{"compound": "Na2InAlTe4", "space_group": "I-42m", "method": "HSEsol", "net magnetization [μB/atom]": 0.0}
{"compound": "WRh5", "space_group": "Cmmm", "method": "r²SCAN", "net magnetization [μB/atom]": 0.0}
{"compound": "KIn5S8", "space_group": "Cm", "method": "r2SCAN+rVV10", "net magnetization [μB/atom]": 0.0}
{"compound": "Li2CaBr4", "space_group": "C2/m", "method": "r²SCAN", "net magnetization [μB/atom]": 0.0}
{"compound": "Nd4As3Te", "space_group": "Cmmm", "method": "r2SCAN+rVV10", "remark": "4f moments left out", "net magnetization [μB/atom]": 0.0}
{"compound": "YCu2ScTe4", "space_group": "P3m1", "method": "r2SCAN+rVV10", "net magnetization [μB/atom]": 0.0}
{"compound": "RbThF5", "space_group": "Pbcm", "method": "r²SCAN", "net magnetization [μB/atom]": 0.0}
{"compound": "VFe3Al2", "space_group": "P-3m1", "method": "r²SCAN", "remark": "the magnetic order is undecided", "net magnetization [μB/atom]": 0.0}
{"compound": "Nb2Te2Se", "space_group": "C2/m", "method": "LDA", "net magnetization [μB/atom]": 0.0}
{"compound": "Zr3C2N", "space_group": "P-3m1", "method": "r²SCAN", "net magnetization [μB/atom]": 0.0}
{"compound": "RhGa5", "space_group": "I4/mcm", "method": "r²SCAN", "net magnetization [μB/atom]": 0.0}
{"compound": "Mg3Ga4O9", "space_group": "Cmm2", "method": "HSE", "net magnetization [μB/atom]": 0.0}
{"compound": "Ni2GeO4", "space_group": "Fd-3m", "method": "r2SCAN+U", "net magnetization [μB/atom]": 0.0}
{"compound": "Ca3(BO3)As", "space_group": "P63/mmc", "method": "r²SCAN", "net magnetization [μB/atom]": 0.0}
{"compound": "ilmenite-type CuVO3", "space_group": "R-3", "method": "r2SCAN+U", "net magnetization [μB/atom]": 0.0}
{"compound": "Ce3Ga", "space_group": "Pm-3m", "method": "r²SCAN", "net magnetization [μB/atom]": 1.0}
{"compound": "AgMgInTe3", "space_group": "Cm", "method": "r²SCAN", "net magnetization [μB/atom]": 0.0}
{"compound": "KCu4Se3", "space_group": "P4/mmm", "method": "GGA-PBEsol", "net magnetization [μB/atom]": 0.0}
{"compound": "Mg5Se4S", "space_group": "Immm", "method": "r²SCAN", "net magnetization [μB/atom]": 0.0}
{"compound": "CdAlAsSe", "space_group": "R3m", "method": "r²SCAN", "net magnetization [μB/atom]": 0.0}
{"compound": "KOsF6", "space_group": "R-3", "method": "r²SCAN", "net magnetization [μB/atom]": 0.0}
{"compound": "TaW", "space_group": "Cmmm", "method": "r2SCAN+rVV10", "net magnetization [μB/atom]": 0.0}
{"compound": "ThOs2SiC", "space_group": "Cmcm", "method": "r²SCAN", "net magnetization [μB/atom]": 0.0}
{"compound": "Sb2S", "space_group": "P-3m1", "method": "rev-vdW-DF2", "net magnetization [μB/atom]": 0.0}